Simulation summary

oxidative attack of HO₂⁻ on the Ge–H bond of the germanium model cluster Ge(GeH₃)₂F-H in water, 3 further explicit waters, etchant at 1 mol/L, multistep oxidation by ωB97M-V/SMD//B3LYP-D4 (remark: this method missed its lab check) => electronic energy change on forming the reactant complex from the isolated reactants -36.4 kJ/mol, electronic energy of the adduct intermediate relative to the separated reactants -76.2 kJ/mol, E_el(product complex) − E_el(separated reactants) -448.8 kJ/mol
Ir(MeCp)(chd) adsorbed on Ir(111), chd: 1,3-cyclohexadiene by detailed balance with unit sticking on rev-vdW-DF2 (remark: this method missed its lab check on binding energies) => log10 of the desorption rate constant in s⁻¹ at 200 °C 5.9, log10 of the desorption rate constant in s⁻¹ at 300 °C 8.1, log10 of the desorption rate constant in s⁻¹ at 400 °C 9.6
a free-standing (0001) film of 2 cation layers cut from wurtzite (P63mc) AlN, 2×2 cell, with 3 × (F⁻ added on the positive face and H⁺ added on the negative face) per 33 Å² cell by HSE06 on r2SCAN+rVV10 geometries (remark: not checked against measurements; sensitive to the arrangement of H; the k-mesh can miss a band edge) => bulk-based EA of the positively polarized surface 4.32 eV, depth of the bulk conduction band minimum below the vacuum level of the negative polar face -0.25 eV
Si (space group Fd-3m, cubic), interstitial chlorine atom at a 30° Shockley partial dislocation, Burgers vector 1/6⟨112⟩, line along ⟨110⟩, glide plane (111), core structure: glide set, with its core atoms paired along the line, one defect per 15.4 Å of line by DFT-r2SCAN (remark: not checked against measurements) => Fermi level above the bulk VBM at which the defect in the bulk changes between charge states +1 and 0 0.74 eV
free-standing 2H-MoS₂ monolayer with an adsorbed P atom by rev-vdW-DF2 (remark: the same atoms are lower as another defect; not checked against measurements) => formation energy when neutral (from black P) 2.72 eV
a-Al₂O₃ slab with 7.2 surface OH per nm², Mo(CO)6 adsorbed on a full inhibitor layer of butyl(dimethylamino)dimethylsilane (bound by SiMe2(nBu)(NMe2) + H* → SiC6H15* + C2H7N; 2.7 per nm²), 1.11 nm² cell, gas at 10 Pa by transition-state theory on optB88-vdW//r2SCAN+rVV10 (remark: not checked against measurements; one patch of a glass that a learned potential made; the slab has a lower form; with estimated vibrations) => log10 of the equilibrium fractional coverage by the intact molecule at 250 °C, ignoring reactions -7.1
unsupported (101) nanosheet comprising 8 cationic layers of orthorhombic Pca21-ZrO₂, polar axis c, with 4 H2O taken up on each face and 1 × (H⁺ taken off on the positive face and H⁺ added on the negative face) per 37 Å² cell by PBEsol on r2SCAN+rVV10 geometries (remark: not checked against measurements) => E_surf (mean of both faces, relative to the crystal and free H2O at 0 K) -0.6 J m-2, formation energy relative to monoclinic P21/c bulk and gas-phase H₂O at 0 K -117.9 meV per cation, E(parent bulk) − E(monoclinic P21/c bulk) 52.3 meV per cation, ΔE_ads per cell for H₂O on the clean film (negative for exothermic adsorption) -10.980 eV
a-In–Ga–Zn–O with cation ratio In:Ga:Zn = 2:1:1, O atom (bonded to 2 Ga and 1 Zn; 3.62 Å from the defect) at interstitial H (charge +1; as a hydroxyl; nearest metals Zn at 2.4 Å, Ga at 2.5 Å, In at 2.7 Å, Zn at 2.8 Å and Ga at 3.1 Å) by LAK on r2SCAN geometries (remark: such values missed their lab check; a learned potential made the glass) => ¹⁷O quadrupole coupling C_Q (eQV_zz/h) 4.44 MHz
F⁺ fragment ion production via e⁻ + SiF₃(NiPr₂) → SiF₂(NiPr₂) + F⁺ + 2e⁻ in the gas phase by r2SCAN-D4//ωB97X-D3(BJ) (remark: not checked against measurements) => reaction threshold energy from thermochemistry at 0 K 24.35 eV
the gas-phase reaction PbEt2 → PbEt + Et by ωB97M(2)//PBE0-D3(BJ) => DH_298 (bond dissociation enthalpy) 166.5 kJ/mol
SF₄Br⁻ + F dissociation channel of isolated SF₅Br⁻ by ωB97M-V//ωB97X-D3(BJ) (remark: not checked against measurements) => ΔE_diss(0 K) 2.35 eV
zinc-blende InP (space group F-43m), interstitial P, charge +2, spin 1/2, about C3v symmetry, nucleus: P with 4 In at 2.56 to 2.57 Å, 3.19 Å from the atom with the most spin by DD-PBE0 on HSE06 geometries (remark: this charge is never the stable one) => local spin population from Voronoi analysis 0.013 electrons
the reaction RhCl(CO)2* → RhCl(CO)* + CO* on Rh(111) precovered with 6.0 CH3 per nm², 1.01 nm² cell by harmonic transition-state theory on r2SCAN+rVV10//rev-vdW-DF2 (remark: the same calculation in rev-vdW-DF2 missed its lab check on clean surfaces' barriers; the barrier may be too high, as the path starts above the reactants' lowest state; the layer rearranges into a higher form than its reference, and a lower one may exist; the search may have missed a lower arrangement of the layer; the slab's lower magnetic state isn't used; may be too fast, as any rise to the separated fragments isn't counted) => log₁₀ of the forward rate constant k_f (s⁻¹) at 200 °C 9.1, log₁₀ of the forward rate constant k_f (s⁻¹) at 300 °C 9.7, log₁₀ of the forward rate constant k_f (s⁻¹) at 400 °C 10.1, log10(reaction probability per collision from the gas) at 300 °C, site blocking by the layer ignored 0.0
the reaction MoO(EtCp)* → MoO* + (EtCp)* on Mo(110) by RPBE//rev-vdW-DF2 (remark: this method puts whole depositions too far uphill) => ΔE_r (each adsorbed species calculated separately) 0.44 eV
aqueous reaction HF + H10OSi5 (SMILES O[SiH]1[SiH2][SiH2][SiH2][SiH2]1) → SiHF(OH)(SiH2SiH2SiH2SiH3), undissociated molecules at 1 mol/L in pure water, no explicit solvent by r2SCAN-D4/SMD//B3LYP-D4 (remark: checked against only a few measurements; the continuum hydrates HF too weakly) => reaction free energy at 25 °C -118.2 kJ/mol
Si(001)–Si₂N₂O interface, Si atom (bonded to 3 N at 1.63 to 1.85 Å and 1 O at 1.69 Å; 1.6 Å from the defect's centre; 4.0 Å into the amorphous Si2N2O from the interface) at an N dangling bond (backed by two Si) (charge -1; 4.5 Å into the amorphous Si2N2O from the interface) in a stack by DFT-HSE06 (remark: one small model of the interface) => q_Si (IAO, ground state) 1.52 e
cleavage of iodine from surface-bound SiH₂I₂, with SiH₂I and I both staying adsorbed, on tetragonal MoSi₂(112) terminated by silicon by rev-vdW-DF2 => breaking Si-I bond distance at the TS 2.63 Å, abs(ν_imag) at the TS, rigid slab 85 cm⁻¹, net charge on the adsorbate at the saddle point (Bader partitioning) -0.05 e, ZPVE correction to the forward barrier height -0.03 eV
underdense amorphous InGaZnO₄ of density 5.53 g/cm³, O atom (bonded to 2 In and 2 Zn; 3.47 Å from the defect) at an O vacancy (charge 0; the missing O was bonded to 1 Ga and 2 Zn; nearest metals Ga at 1.4 Å, Zn at 1.8 Å, Ga at 2.9 Å, Zn at 3.1 Å and Ga at 3.8 Å) by DFT-r2SCAN (remark: such values missed their lab check; a learned potential made the glass) => ¹⁷O quadrupole coupling C_Q (eQV_zz/h) -3.05 MHz, quadrupolar asymmetry 0.53
Ti segregated at the Σ3 (111)[1-10] symmetric tilt grain boundary in fcc Cu, one solute atom per 0.66 nm² by DFT-r2SCAN (remark: only its sign was checked against measurements) => change in ideal work of separation per segregant atom, Rice-Wang thermodynamic model, segregant at its most favourable site on either fracture surface (negative if embrittling) -0.05 eV, areal change in separation energy caused by the solute, for the most favorable site on either fracture surface -0.01 J m-2
ZrSi2-type Ge₂Lu, r2SCAN structure, axes c < a < b by DFT-HSE06 => resistivity–mean free path product for transport along a, constant-λ approximation 12.2 ×10⁻¹⁶ Ω m², product of bulk resistivity and electron mean free path for current along b, with constant mean free path 22.9 ×10⁻¹⁶ Ω m², c-axis ρ₀λ figure of merit in the constant-mean-free-path approximation 9.44 ×10⁻¹⁶ Ω m², ratio λ/⟨σ⟩ of mean free path to direction-averaged conductivity (constant λ) 13.0 ×10⁻¹⁶ Ω m²
V_O with 2 added F near the a-Al₂O₃/a-InGaZn₄O₇ interface, 6.4 Å into the amorphous InGaZn4O7 from interface 1 by DFT-r2SCAN (remark: one site in one model; not checked against measurements) => binding energy (positive if bound) relative to 2 separate atoms of interstitial F 7.0 Å into the amorphous InGaZn₄O₇, Fermi level at the CBM of amorphous InGaZn₄O₇ 1.20 eV
a-In–Ga–Zn–O with cation ratio In:Ga:Zn = 1:1:2, O atom (bonded to 3 In; to 4 In without the defect; 3.79 Å from the defect) at an O vacancy (charge +2; the missing O was bonded to 2 In and 2 Zn; nearest metals Zn at 2.0 Å, In at 2.4 Å, In at 2.4 Å, Zn at 3.0 Å and Ga at 3.4 Å) by HSE06 on r2SCAN geometries (remark: such values missed their lab check; a learned potential made the glass; includes a lasting rearrangement of the glass) => ¹⁷O quadrupole coupling C_Q (eQV_zz/h) 4.84 MHz
fluorite-type PtAl2 (space group Fm-3m), r2SCAN structure by DFT-HSE06 => Sharvin conductance per unit area through the (001) plane 0.930 ×10¹⁵ S/m², Sharvin conductance per unit area through the (110) plane 0.901 ×10¹⁵ S/m², Sharvin conductance per unit area through the (111) plane 0.934 ×10¹⁵ S/m²
methyl-terminated OSG (SiCOH) with Me/Si ≈ 0.67 (Si₂₇C₁₈O₄₅H₅₄ cell), reaction Si-O + H2 → Si-H + H-O of one molecule with one Si-O bond, at one 1.63 Å bond picked for a low transition state, with the attacked Si bonded to 3 O and 1 C, and the leaving O to 2 Si at an angle of 134° to the bond, before the molecule comes by r2SCAN+rVV10 (remark: the glass is a bond-switching model) => q_Bader(attacked Si) 3.14 e, Bader charge of the leaving oxygen -1.64 e
Si dangling bond (backed by one Ge, one O and one Si) with added O near the interface of HfO2/SiO2 on Si0.75Ge0.25(001) strained to Si, 0.6 Å into the Si0.75Ge0.25 from interface 1, the upper (001) face of Si0.75Ge0.25 against SiO2 by DFT-r2SCAN (remark: one site in one model; a metastable level in HSE06; a lower structure may be missing; the passivant also bonds to other atoms; the defect moves or rebonds away from this site; the same calculation in HSE06 missed its lab check) => Fermi level position above the Si₀.₇₅Ge₀.₂₅ VBM where the stable charge state changes between +1 and 0 0.54 eV
polar orthorhombic (Pca21) Hf0.5Zr0.5O2 with Ga on 6.25% of the cation sites and F on 3.12% of the anion sites, stress-free, one quasi-random Hf15Zr15Ga2O62F2 cell, uniform polarization reversal through the tetragonal structure by HSE06 on r2SCAN+rVV10 geometries (remark: not checked against measurements; the tetragonal structure is distorted) => ferroelectric switching barrier 48.2 meV per formula unit
single Ca impurity atom in amorphous BN with sp² bonding, mean over cells' lowest sites by DD-PBE0 on r2SCAN geometries (remark: not checked against measurements; the glass is a bond-switching model; the guest binds to a flaw of the glass in some cells; this method may prefer other sites; a charge between them is left out, as it didn't stay on the guest) => (0/+2) level relative to the valence band maximum 1.96 eV
unsupported (111) nanosheet comprising 5 cationic layers of m-HfO₂ (P21/c), with 6 H2O taken up on each face per 49 Å² cell by one-shot HSE06 on r2SCAN+rVV10 orbitals and geometries (remark: not checked against measurements; some molecules are loosely bound and turn easily; sensitive to the arrangement of H; the k-mesh can miss a band edge) => electron affinity (EA) based on the bulk conduction band edge, averaged over the top and bottom surfaces 0.99 eV
free-standing GaS monolayer with Cl at the S site by r2SCAN+rVV10 (remark: such values missed their lab check) => (0/+1) level relative to the valence band maximum 1.84 eV, (0/+1) level's depth below the conduction band minimum 0.96 eV, absolute (+1/0) transition level (vacuum level = 0) -4.65 eV, (-1/0) level relative to the valence band maximum 2.09 eV, (-1/0) level's depth below the conduction band minimum 0.71 eV, absolute (0/-1) transition level (vacuum level = 0) -4.40 eV
cleavage of hydrogen from surface-bound Si₃H₈, with SiH₃SiHSiH₃ and H both staying adsorbed, on NbSi₂(10-12) terminated by silicon by RPBE//rev-vdW-DF2 (remark: not checked against measurements) => ΔE_r (each adsorbed species calculated separately) -0.91 eV
one V atom on free-standing pristine monolayer 1H-WS2 by HSE06+rVV10 on r2SCAN+rVV10 geometries (remark: not checked against measurements; assumes that the spin changes freely) => penetration barrier through the sheet from the landing site 3.25 eV
the reaction SiHOC(CH3)(CHC(CH3)(O))* → acac* + SiH* on Si-terminated PtSi(011) (axes b < a < c), acac: acetylacetonate by rev-vdW-DF2 (remark: not checked against measurements) => ΔE_r (each adsorbed species calculated separately) 0.63 eV